the reaction Ru(C2H5)Cp(CO)2* + O* → Ru(C2H5)Cp(CO)* + CO2* on Ru(10-15) precovered with 5.9 O per nm², 1.69 nm² cell; harmonic transition-state theory on r2SCAN+rVV10//rev-vdW-DF2 (remark: the same calculation in rev-vdW-DF2 missed its lab check on clean surfaces' barriers; the layer rearranges into a higher form than its reference, and a lower one may exist; the barrier may be far too high, as the path may not begin at the reactant's lowest pose; the search may have missed a lower arrangement of the layer; the barrier may be too low, as DFT didn't follow the whole path; DFT didn't follow the whole path; may be too fast, as any rise to the separated fragments isn't counted); lg(k_f/s⁻¹) at 200 °C, site-normalised, unit coverages: -1.5; lg(k_f/s⁻¹) at 300 °C, site-normalised, unit coverages: 1.1; lg(k_f/s⁻¹) at 400 °C, site-normalised, unit coverages: 2.8
reaction Mo(PF3)6* → Mo(PF3)5* + PF3* on Si-terminated tetragonal MoSi2(112) precovered with 2.4 Cl per nm², surface cell area 1.65 nm²; harmonic transition-state theory on optB88-vdW//rev-vdW-DF2 (remark: the same calculation in rev-vdW-DF2 missed its lab check on clean surfaces' barriers; may be too fast, as any rise to the separated fragments isn't counted); 200 °C forward rate constant, log10(k/s⁻¹): -1.8; 300 °C forward rate constant, log10(k/s⁻¹): 0.9; 400 °C forward rate constant, log10(k/s⁻¹): 2.8; log10 of the reactive sticking probability at 300 °C, assuming no blocking by the layer: -9.6
Rh(CH2CHCH2)(CO)2(ads) → Rh(CO)2(ads) + CH2CHCH2(ads) on O-covered Rh(111), initial O coverage 7.9 atoms nm⁻², surface cell area 1.01 nm²; harmonic transition-state theory on optB88-vdW//rev-vdW-DF2 (remark: the same calculation in rev-vdW-DF2 missed its lab check on clean surfaces' barriers; the layer rearranges into a higher form than its reference, and a lower one may exist; the search may have missed a lower arrangement of the layer; DFT didn't follow the whole path; may be too fast, as any rise to the separated fragments isn't counted); 200 °C forward rate constant, log10(k/s⁻¹): -7.0; 300 °C forward rate constant, log10(k/s⁻¹): -3.7; 400 °C forward rate constant, log10(k/s⁻¹): -1.4; log10 of the reactive sticking probability at 300 °C, assuming no blocking by the layer: -5.1
F transfer to the surface (SiF4* → SiF3* + F*) on the Si-terminated NbSi2(10-12) slab with a preadsorbed Cl layer of 5.2 atoms nm⁻², surface cell area 1.53 nm²; harmonic transition-state theory on optB88-vdW//rev-vdW-DF2 (remark: the same calculation in rev-vdW-DF2 missed its lab check on clean surfaces' barriers); 200 °C forward rate constant, log10(k/s⁻¹): 0.1; 300 °C forward rate constant, log10(k/s⁻¹): 2.2; 400 °C forward rate constant, log10(k/s⁻¹): 3.6; log10 of the backward rate constant in site⁻¹ s⁻¹ at 300 °C and unit coverages: -0.4; log10 of the reactive sticking probability at 300 °C, assuming no blocking by the layer: -10.1
SiH3Cl* → SiH2Cl* + H* on Si-terminated Mo3Si(110) with 8.9 Si/nm² preadsorbed, surface cell area 1.35 nm²; harmonic transition-state theory on r2SCAN+rVV10//rev-vdW-DF2 (remark: the same calculation in rev-vdW-DF2 missed its lab check on clean surfaces' barriers); 200 °C forward rate constant, log10(k/s⁻¹): 8.0; 300 °C forward rate constant, log10(k/s⁻¹): 8.5; 400 °C forward rate constant, log10(k/s⁻¹): 8.9; log10 of the backward rate constant in site⁻¹ s⁻¹ at 300 °C and unit coverages: 0.8; log10 of the reactive sticking probability at 300 °C: -3.2
reaction Al(N(CH3)2)* + H* → Al* + HN(CH3)2* on Al/Cu-terminated η2-CuAl(001) (axes b < c < a); harmonic transition-state theory on r2SCAN+rVV10//rev-vdW-DF2 (remark: the same calculation in rev-vdW-DF2 missed its lab check on barriers; the saddle is only one stage's, and another may be higher; a lower path, on which other bonds change too, may exist; DFT didn't follow the whole path); lg(k_f/s⁻¹) at 200 °C, site-normalised, unit coverages: -3.6; lg(k_f/s⁻¹) at 300 °C, site-normalised, unit coverages: -0.5; lg(k_f/s⁻¹) at 400 °C, site-normalised, unit coverages: 1.7; log10 of the backward rate constant in site⁻¹ s⁻¹ at 300 °C and unit coverages: 2.9
CH2CH(CH)O* → CHCH(CH)O* + H* on Ir(100); harmonic transition-state theory on RPBE//rev-vdW-DF2; 200 °C forward rate constant, log10(k/s⁻¹): 7.8; 300 °C forward rate constant, log10(k/s⁻¹): 8.8; 400 °C forward rate constant, log10(k/s⁻¹): 9.5; log10 of the backward rate constant in site⁻¹ s⁻¹ at 300 °C and unit coverages: 6.6
bond-breaking step H2O* → OH* + hydrogen adatom on molybdenum (110) with a preadsorbed CH2CHCHCH2 density of 1.8 nm⁻², surface cell area 1.12 nm²; harmonic transition-state theory on rev-vdW-DF2 (remark: this method missed its lab check on clean surfaces' barriers; the layer has a lower arrangement that the search missed); 200 °C forward rate constant, log10(k/s⁻¹): 10.3; 300 °C forward rate constant, log10(k/s⁻¹): 10.6; 400 °C forward rate constant, log10(k/s⁻¹): 10.9; log10 of the backward rate constant in site⁻¹ s⁻¹ at 300 °C and unit coverages: -2.5
Ni(CH2CHCH2)2* + O* → Ni(CH2CHCH2)* + CH2CHCH2O* on Ni(111); harmonic transition-state theory on r2SCAN+rVV10//rev-vdW-DF2 (remark: the same calculation in rev-vdW-DF2 missed its lab check on barriers; the saddle is only one stage's, and another may be higher; DFT didn't follow the whole path); lg(k_f/s⁻¹) at 200 °C, site-normalised, unit coverages: -1.7; lg(k_f/s⁻¹) at 300 °C, site-normalised, unit coverages: 0.9; lg(k_f/s⁻¹) at 400 °C, site-normalised, unit coverages: 2.8; log10 of the backward rate constant in site⁻¹ s⁻¹ at 300 °C and unit coverages: 5.0
cleavage of chlorine from surface-bound Al(CH3)2Cl, with Al(CH3)2 and Cl both staying adsorbed, on NiAl(100) terminated by aluminum; harmonic transition-state theory on optB88-vdW//rev-vdW-DF2 (remark: the same calculation in rev-vdW-DF2 missed its lab check on barriers; it probably has a faster way to split); 200 °C forward rate constant, log10(k/s⁻¹): 11.1; 300 °C forward rate constant, log10(k/s⁻¹): 11.4; 400 °C forward rate constant, log10(k/s⁻¹): 11.6; log10 of the backward rate constant in site⁻¹ s⁻¹ at 300 °C and unit coverages: 9.8; log10 of the reactive sticking probability at 300 °C: 0.0
decomposition CH3CHCH2N(CH3)CH3* → CH3CHCH2* + N(CH3)2* on θ-CuAl2(101) with Al/Cu termination; harmonic transition-state theory on rev-vdW-DF2 (remark: this method missed its lab check on barriers); 200 °C forward rate constant, log10(k/s⁻¹): 3.7; 300 °C forward rate constant, log10(k/s⁻¹): 5.6; 400 °C forward rate constant, log10(k/s⁻¹): 7.0; log10 of the backward rate constant in site⁻¹ s⁻¹ at 300 °C and unit coverages: 2.2
the reaction Ni(iPr-amd)2* → Ni(CH3CH(CH3)NC(CH2)NCH(CH3)CH3)(iPr-amd)* + H* on Ni/Si-terminated NiSi(111) precovered with 1.3 N(CH3)2 per nm², 1.54 nm² cell, iPr-amd: N,N'-diisopropylacetamidinate; harmonic transition-state theory on RPBE//rev-vdW-DF2 (remark: the layer rearranges into a higher form than its reference, and a lower one may exist; may be too fast, as any rise to the separated fragments isn't counted; the reactant is unbound in this method, so this means little); 200 °C forward rate constant, log10(k/s⁻¹): -0.3; 300 °C forward rate constant, log10(k/s⁻¹): 1.9; 400 °C forward rate constant, log10(k/s⁻¹): 3.5
reaction cyclo[CCHCHCHCH]* → cyclo[CCCHCHCH]* + H* on Si-terminated PtSi(011) (axes b < a < c) precovered with 12.7 Pt per nm², surface cell area 1.58 nm²; harmonic transition-state theory on RPBE//rev-vdW-DF2 (remark: the surface itself rearranges; the layer rearranges into a lower form than its reference; an adsorbed state may be short-lived; the layer has a lower arrangement that the search missed; counts from the reactant's rearranged layer; the top may be too high, as its layer is in a higher form than the reactant's; the layer is metastable); 200 °C forward rate constant, log10(k/s⁻¹): 3.6; 300 °C forward rate constant, log10(k/s⁻¹): 5.3; 400 °C forward rate constant, log10(k/s⁻¹): 6.5
splitting of Hf(NH2)Br4* into HfBr4* + NH2* on the mixed hafnium/nitrogen-terminated HfN(100) surface; harmonic transition-state theory on rev-vdW-DF2 (remark: this method missed its lab check on barriers); 200 °C forward rate constant, log10(k/s⁻¹): 1.5; 300 °C forward rate constant, log10(k/s⁻¹): 3.4; 400 °C forward rate constant, log10(k/s⁻¹): 4.8; log10 of the backward rate constant in site⁻¹ s⁻¹ at 300 °C and unit coverages: 4.6
splitting of Al(C2H5)2Cl* into Al(C2H5)Cl* + C2H5* on the mixed aluminum/ruthenium-terminated RuAl(110) surface; harmonic transition-state theory on r2SCAN+rVV10//rev-vdW-DF2 (remark: the same calculation in rev-vdW-DF2 missed its lab check on barriers; the slab's lower magnetic state isn't used); 200 °C forward rate constant, log10(k/s⁻¹): 10.5; 300 °C forward rate constant, log10(k/s⁻¹): 11.0; 400 °C forward rate constant, log10(k/s⁻¹): 11.3; log10 of the backward rate constant in site⁻¹ s⁻¹ at 300 °C and unit coverages: 8.4; log10 of the reactive sticking probability at 300 °C: 0.0
Al(N(CH3)2)2Br* → Al(N(CH3)2)2* + Br* on the Al-terminated D0₂₃ ZrAl3(110) surface; harmonic transition-state theory on RPBE//rev-vdW-DF2; 200 °C forward rate constant, log10(k/s⁻¹): 11.3; 300 °C forward rate constant, log10(k/s⁻¹): 11.6; 400 °C forward rate constant, log10(k/s⁻¹): 11.7; log10 of the backward rate constant in site⁻¹ s⁻¹ at 300 °C and unit coverages: 8.7; log10 of the reactive sticking probability at 300 °C: 0.0
the reaction Ti(N(CH3)2)4* + H* → Ti(N(CH3)2)3* + HN(CH3)2* on Si/Ti-terminated C54-TiSi2(131) (axes a < b < c); harmonic transition-state theory on rev-vdW-DF2 (remark: this method missed its lab check on barriers; only an estimate, as no saddle converged); lg(k_f/s⁻¹) at 200 °C, site-normalised, unit coverages: 6.1; lg(k_f/s⁻¹) at 300 °C, site-normalised, unit coverages: 7.7; lg(k_f/s⁻¹) at 400 °C, site-normalised, unit coverages: 8.8; log10 of the backward rate constant in site⁻¹ s⁻¹ at 300 °C and unit coverages: -9.8
dissociation of adsorbed Al(CH3)2Cl into adsorbed Al(CH3)Cl and CH3 on the Al/Rh-terminated RhAl(110) surface already bearing 7.9 CH3 per nm², surface cell area 1.01 nm²; harmonic transition-state theory on optB88-vdW//rev-vdW-DF2 (remark: the same calculation in rev-vdW-DF2 missed its lab check on clean surfaces' barriers; may be too fast, as any rise to the separated fragments isn't counted); 200 °C forward rate constant, log10(k/s⁻¹): -20.2; 300 °C forward rate constant, log10(k/s⁻¹): -15.0; 400 °C forward rate constant, log10(k/s⁻¹): -11.3; log10 of the reactive sticking probability at 300 °C, assuming no blocking by the layer: -26.5
CF4* → CF3* + F* on Pt(111); harmonic transition-state theory on RPBE//rev-vdW-DF2 (remark: the program warned about an electronic state); 200 °C forward rate constant, log10(k/s⁻¹): -17.5; 300 °C forward rate constant, log10(k/s⁻¹): -12.3; 400 °C forward rate constant, log10(k/s⁻¹): -8.6; log10 of the backward rate constant in site⁻¹ s⁻¹ at 300 °C and unit coverages: -4.6; log10 of the reactive sticking probability at 300 °C: -27.9